Calculated properties

Crystal, Space group, Method, Remark, Result
Sc2MnFeAu8, I4/mmm, PET-OMat-S (machine-learned potential), -, G_VRH 34.87 GPa; VRH Young's modulus 95.44 GPa; maximum phonon frequency at Γ (simulation cell) 242.2 cm⁻¹; enthalpy of mixing ΔH_mix from the P4/mmm end members ScMnAu4 and ScFeAu4 1.505 meV/atom; Poisson's ratio (Voigt–Reuss–Hill average) 0.368; longitudinal wave velocity of the polycrystalline aggregate 3.468 km s⁻¹
AlGa2N2P, P3m1, PET-MAD-S 1.6 (machine-learned potential), -, G_VRH 72.76 GPa; VRH Young's modulus 186.8 GPa; stiffness matrix element C11 230.9 GPa; stiffness matrix element C12 89.25 GPa; stiffness matrix element C13 94.23 GPa; stiffness matrix element C33 282.5 GPa
barium strontium silver sulfide Ba3SrAg4S6, Cm, PET-OMAD-S (machine-learned potential), -, G_VRH 22.95 GPa; VRH Young's modulus 59.96 GPa; Poisson's ratio (Voigt–Reuss–Hill average) 0.306; longitudinal wave velocity of the polycrystalline aggregate 3.856 km s⁻¹; polycrystalline transverse sound velocity 2.037 km s⁻¹; θD^el 234.7 K
scandium indium oxide Sc3InO, Pm-3m, MACE-MPA-0 (machine-learned potential), -, G_VRH 60.65 GPa; VRH Young's modulus 149.4 GPa; stiffness matrix element C11 153.5 GPa; stiffness matrix element C12 62.60 GPa; stiffness matrix element C44 73.56 GPa; Poisson's ratio (Voigt–Reuss–Hill average) 0.232
yttrium scandium indium nitride YSc2InN4, Pmmm, PET-OMat-S (machine-learned potential), -, G_VRH 107.4 GPa; VRH Young's modulus 266.2 GPa; Poisson's ratio (Voigt–Reuss–Hill average) 0.239; longitudinal wave velocity of the polycrystalline aggregate 7.421 km s⁻¹; polycrystalline transverse sound velocity 4.344 km s⁻¹; θD^el 613.9 K
GaInCuAuTe2Se2, P1, PBEsol, -, G_VRH 20.69 GPa; VRH Young's modulus 55.48 GPa; maximum phonon frequency at Γ (simulation cell) 227.8 cm⁻¹; enthalpy of mixing ΔH_mix from the I-4 end members AuCuInGaTe4 and AuCuInGaSe4 8.156 meV/atom; Poisson's ratio (Voigt–Reuss–Hill average) 0.341; longitudinal wave velocity of the polycrystalline aggregate 3.584 km s⁻¹
indium aluminum antimonide In4AlSb5, I-4, PET-OMat-S (machine-learned potential), -, G_VRH 19.03 GPa; VRH Young's modulus 49.08 GPa; stiffness matrix element C11 59.72 GPa; stiffness matrix element C12 25.85 GPa; stiffness matrix element C13 30.93 GPa; stiffness matrix element C33 55.13 GPa
B2Al5As4Sb3, R3m, N12, -, G_VRH 39.84 GPa; VRH Young's modulus 100.8 GPa; stiffness matrix element C11 118.9 GPa; stiffness matrix element C12 43.52 GPa; stiffness matrix element C13 41.33 GPa; stiffness matrix element C33 160.4 GPa
magnesium zinc oxide MgZn5O6, P31m, PET-OMAD-S (machine-learned potential), -, G_VRH 39.84 GPa; VRH Young's modulus 109.0 GPa; maximum phonon frequency at Γ (simulation cell) 532.1 cm⁻¹; enthalpy of mixing ΔH_mix from the P63mc end members ZnO and MgO -3.597 meV/atom; Poisson's ratio (Voigt–Reuss–Hill average) 0.368; longitudinal wave velocity of the polycrystalline aggregate 6.043 km s⁻¹
Mn2CrSn intermetallic, F-43m, PET-OMat-S (machine-learned potential), -, G_VRH 34.96 GPa; VRH Young's modulus 90.94 GPa; stiffness matrix element C11 90.45 GPa; stiffness matrix element C12 68.71 GPa; stiffness matrix element C44 72.33 GPa; Poisson's ratio (Voigt–Reuss–Hill average) 0.300
Mg3YAu4 intermetallic, P4/mmm, PET-OMAD-S (machine-learned potential), -, G_VRH 28.84 GPa; VRH Young's modulus 77.88 GPa; stiffness matrix element C11 133.1 GPa; stiffness matrix element C12 46.97 GPa; stiffness matrix element C13 76.52 GPa; stiffness matrix element C33 113.5 GPa
Mg3Cd3S4Te2, P3m1, MACE-MPA-0 (machine-learned potential), -, G_VRH 14.76 GPa; VRH Young's modulus 39.79 GPa; stiffness matrix element C11 63.63 GPa; stiffness matrix element C12 35.75 GPa; stiffness matrix element C13 29.57 GPa; stiffness matrix element C33 76.31 GPa
GaAl2InP2Sb2, Pm, PBEsol, -, G_VRH 32.20 GPa; VRH Young's modulus 82.40 GPa; Poisson's ratio (Voigt–Reuss–Hill average) 0.280; Vickers hardness predicted by an empirical model 4.862 GPa; longitudinal wave velocity of the polycrystalline aggregate 4.884 km s⁻¹
MgHfCu4, F-43m, PET-MAD-S 1.6 (machine-learned potential), -, G_VRH 61.91 GPa; VRH Young's modulus 159.6 GPa; stiffness matrix element C11 183.7 GPa; stiffness matrix element C12 97.25 GPa; stiffness matrix element C44 78.77 GPa; Poisson's ratio (Voigt–Reuss–Hill average) 0.289
SnZnPAs, R3m, PBEsol, -, G_VRH 32.40 GPa; VRH Young's modulus 82.82 GPa; stiffness matrix element C11 120.9 GPa; stiffness matrix element C12 45.12 GPa; stiffness matrix element C13 28.91 GPa; stiffness matrix element C33 113.8 GPa
lithium hafnium nitride LiHf2N3, P-3m1, PET-OMAD-S (machine-learned potential), -, G_VRH 90.44 GPa; VRH Young's modulus 224.7 GPa; stiffness matrix element C11 419.5 GPa; stiffness matrix element C12 108.9 GPa; stiffness matrix element C13 36.44 GPa; stiffness matrix element C33 206.6 GPa
Heusler HfRu2Sn, Fm-3m, PET-OMAD-S (machine-learned potential), -, G_VRH 120.6 GPa; VRH Young's modulus 302.6 GPa; stiffness matrix element C11 368.1 GPa; stiffness matrix element C12 124.0 GPa; stiffness matrix element C44 119.7 GPa; Poisson's ratio (Voigt–Reuss–Hill average) 0.254
CaGaAlS4, Cmcm, PET-MAD-S 1.6 (machine-learned potential), -, G_VRH 18.61 GPa; VRH Young's modulus 50.47 GPa; Poisson's ratio (Voigt–Reuss–Hill average) 0.356; longitudinal wave velocity of the polycrystalline aggregate 5.489 km s⁻¹; polycrystalline transverse sound velocity 2.598 km s⁻¹; θD^el 306.9 K
AgCNTe, Pnnm, PET-OMat-S (machine-learned potential), -, G_VRH 6.91 GPa; VRH Young's modulus 16.01 GPa; Poisson's ratio (Voigt–Reuss–Hill average) 0.158; longitudinal wave velocity of the polycrystalline aggregate 2.119 km s⁻¹; polycrystalline transverse sound velocity 1.350 km s⁻¹; θD^el 144.4 K
ZnInAlO4, Imma, PBEsol, -, G_VRH 78.39 GPa; VRH Young's modulus 203.3 GPa; Poisson's ratio (Voigt–Reuss–Hill average) 0.297; longitudinal wave velocity of the polycrystalline aggregate 6.833 km s⁻¹; polycrystalline transverse sound velocity 3.673 km s⁻¹
cadmium platinum antimonide CdPt5Sb, P4/mmm, PET-OMat-S (machine-learned potential), -, G_VRH 51.00 GPa; VRH Young's modulus 139.0 GPa; stiffness matrix element C11 210.9 GPa; stiffness matrix element C12 148.7 GPa; stiffness matrix element C13 143.8 GPa; stiffness matrix element C33 219.9 GPa
Sc2InAlN4, Pm, PBEsol, -, G_VRH 51.77 GPa; VRH Young's modulus 138.5 GPa; Poisson's ratio (Voigt–Reuss–Hill average) 0.338; longitudinal wave velocity of the polycrystalline aggregate 6.867 km s⁻¹; polycrystalline transverse sound velocity 3.398 km s⁻¹
SnGa4Sb2Se, I-42m, PBEsol, -, G_VRH 27.83 GPa; VRH Young's modulus 70.24 GPa; stiffness matrix element C11 74.90 GPa; stiffness matrix element C12 37.68 GPa; stiffness matrix element C13 35.89 GPa; stiffness matrix element C33 74.21 GPa
strontium actinium indium oxide SrAcInO4, I4mm, SevenNet-0+D3(BJ) (machine-learned potential), -, G_VRH 55.81 GPa; VRH Young's modulus 145.7 GPa; stiffness matrix element C11 213.5 GPa; stiffness matrix element C12 61.52 GPa; stiffness matrix element C13 87.47 GPa; stiffness matrix element C33 228.6 GPa
Ca2Mg3Au intermetallic, R-3m, SevenNet-l3i5 (machine-learned potential), -, G_VRH 13.31 GPa; VRH Young's modulus 35.63 GPa; stiffness matrix element C11 54.16 GPa; stiffness matrix element C12 30.28 GPa; stiffness matrix element C13 25.36 GPa; stiffness matrix element C33 60.47 GPa
calcium cadmium selenide CaCdSe2, R-3m, PET-OMat-S+D3(BJ) (machine-learned potential), -, G_VRH 27.23 GPa; VRH Young's modulus 70.53 GPa; stiffness matrix element C11 96.76 GPa; stiffness matrix element C12 38.44 GPa; stiffness matrix element C13 40.34 GPa; stiffness matrix element C33 85.37 GPa
lanthanum oxide La4O, Pm-3m, MACE-MPA-0 (machine-learned potential), -, G_VRH 30.27 GPa; VRH Young's modulus 74.78 GPa; stiffness matrix element C11 76.92 GPa; stiffness matrix element C12 32.15 GPa; stiffness matrix element C44 37.05 GPa; Poisson's ratio (Voigt–Reuss–Hill average) 0.235
iron indium boride Fe2InB2, Cmmm, MACE-MPA-0 (machine-learned potential), not the ground state, G_VRH 88.69 GPa; VRH Young's modulus 224.7 GPa; Poisson's ratio (Voigt–Reuss–Hill average) 0.267; longitudinal wave velocity of the polycrystalline aggregate 5.923 km s⁻¹; polycrystalline transverse sound velocity 3.341 km s⁻¹; θD^el 507.4 K
WV2Ge2Si4, C222, PET-MAD-S 1.6 (machine-learned potential), -, G_VRH 144.4 GPa; VRH Young's modulus 340.0 GPa; Poisson's ratio (Voigt–Reuss–Hill average) 0.177; longitudinal wave velocity of the polycrystalline aggregate 6.996 km s⁻¹; polycrystalline transverse sound velocity 4.383 km s⁻¹; θD^el 606.1 K
ScTiCu4SiAl, P4/mmm, PET-OMAD-S (machine-learned potential), -, G_VRH 36.40 GPa; VRH Young's modulus 99.60 GPa; stiffness matrix element C11 196.0 GPa; stiffness matrix element C12 67.47 GPa; stiffness matrix element C13 117.5 GPa; stiffness matrix element C33 136.4 GPa
Zr5TiO3, P31m, SevenNet-0 (machine-learned potential), -, G_VRH 38.86 GPa; VRH Young's modulus 109.5 GPa; maximum phonon frequency at Γ (simulation cell) 432.7 cm⁻¹; enthalpy of mixing ΔH_mix from the P-3m1 end members Ti2O and Zr2O -37.03 meV/atom; Poisson's ratio (Voigt–Reuss–Hill average) 0.409; longitudinal wave velocity of the polycrystalline aggregate 6.094 km s⁻¹
Cd3HgS3Te, R3m, PBEsol, -, G_VRH 15.62 GPa; VRH Young's modulus 42.77 GPa; stiffness matrix element C11 80.15 GPa; stiffness matrix element C12 44.34 GPa; stiffness matrix element C13 39.36 GPa